Computed values

formula  system  method  remark  incorporation energy of ½Cl₂ into the O vacancy (initial charge 0, final charge +1, Fermi energy at the CBM, negative if exothermic) [eV]  incorporation energy of ½Cl₂ into the O vacancy (initial charge +2, final charge +1, Fermi energy at the CBM, negative if exothermic) [eV]
amorphous InGaZnO₄ (quenching rate = 270 K/ps) with one O atom replaced by Cl  on the oxygen site formerly bound to gallium at 1.87 Å, zinc at 2.03 and 2.05 Å and indium at 2.26 Å  HSE06 (relaxed in HSE06)  a learned potential made the glass; not checked against measurements; one site in one model; includes a lasting rearrangement of the glass  -1.97  -1.51